DFT results

| formula | symmetry | theory | remark | formation energy [eV per atom] | measured |
|---|---|---|---|---|---|
| CaCuRuSi2 | I-4m2 | r2SCAN+SOC | - | -0.5 | - |
| HgPbSr | P63mc | r2SCAN-L | doubtful: it includes the strain energy of another functional's geometry | -0.5 | - |
| Co2Fe | I4/mcm | MACE-MPA-0 (machine-learned potential) | - | 0.3 | - |
| AlBa2Pd6Sb | R-3m | hybrid DFT (HSE06) | doubtful: it includes the strain energy of another functional's geometry | -0.8 | - |
| WPd2Pt6 | Immm | DFT-PBEsol | - | -0.2 | - |
| ScY2Zn | P4mm | hybrid DFT (HSE06) | doubtful: it includes the strain energy of another functional's geometry | -0.2 | - |
| Ti3Au3Zn3AlGa2 | P-1 | vdW-DF-cx | doubtful: it includes the strain energy of another functional's geometry | -0.4 | - |
| AgCo3Ir2 | P3m1 | DFT (r2SCAN) | - | 0.1 | - |
| Au2CoPdSn4 | C2/m | WC | doubtful: it includes the strain energy of another functional's geometry | -0.2 | - |
| CaMgSe2 | Amm2 | DFT-PBEsol | - | -1.5 | - |
| Cr3N6W2Zr | P312 | MS-PBEl | doubtful | -0.4 | - |
| PbTiO3 (lead titanate) | P21/m | DFT (r2SCAN) | doubtful: it includes the strain energy of another functional's geometry | -2.5 | PbTiO3 (distorted CaTiO3 type, P4mm): formation enthalpy = -286.5 kcal/mol (298 K) |
| Ni2SeY2 | R-3m | r2SCAN+rVV10 | doubtful: it includes the strain energy of another functional's geometry | -1.1 | - |
| tau4-Al3FeSi2 | Pbcn | MACE-MPA-0 (machine-learned potential) | - | -0.2 | - |
| Hf4STe7 | P3m1 | HSE06+D3(BJ) | doubtful: it includes the strain energy of another functional's geometry | -1.1 | - |
| YHfNi2Al4 | Amm2 | hybrid DFT (HSE06) | doubtful: it includes the strain energy of another functional's geometry | -0.7 | - |
| Al4Ca2LaSi4Y | C2/m | DFT (LDA) | doubtful: it includes the strain energy of another functional's geometry | -0.5 | - |
| Au2BiInSn | P3m1 | vdW-DF3-opt2 | doubtful: it includes the strain energy of another functional's geometry | 0.0 | - |
| S2Se3TeZr3 | P1 | SOGGA11 | doubtful: it includes the strain energy of another functional's geometry | -1.4 | - |
| Y2PdGa2 | C2/m | r2SCAN+SOC | doubtful: it includes the strain energy of another functional's geometry | -0.9 | - |
| Nb4Se3S5 | Cm | MACE-MPA-0 (machine-learned potential) | doubtful: it includes the strain energy of another functional's geometry | -0.9 | - |
| RhAs | Pnma | SevenNet-l3i5 (machine-learned potential) | - | -0.5 | - |
| MnTiF6 | Fm-3m | WC | doubtful: it includes the strain energy of another functional's geometry | -3.0 | - |
| Li3PO4 (lithium phosphate) | I-42m | hybrid DFT (HSE06) | doubtful: it includes the strain energy of another functional's geometry | -2.5 | Li3PO4 (phase not stated): formation enthalpy = -2095.8 kJ/mol (298.15 K) |